| formula | system | method | remark | transition-state energy relative to the separated reactants [eV] | activation energy E$_{a}$ referenced to the adsorbed state [eV] | final-state energy with products adsorbed, relative to reactants at infinite separation [eV] | net reaction energy with reactants and products at infinite separation [eV] |
|---|---|---|---|---|---|---|---|
| a-SiO$_{2}$ with a surface OH coverage of 4.1 per nm² | reaction O-H* + Hf(OtBu)4 → O-Hf(OtBu)3* + tBuOH (Hf(OtBu)4 = tetrakis(tert-butoxo)hafnium) at a full inhibitor layer of (dimethylamino)trimethylsilane (bound by SiMe3(NMe2) + H* → SiC3H9* + C2H7N; 2.8 per nm²), less one molecule per cell,, slab cell with a surface area of 1.45 nm² | ωB97M-V//r2SCAN+rVV10 | not checked against measurements; one patch of a glass that a learned potential made; the slab has a lower form | -0.52 | 0.63 | -1.34 | -0.57 |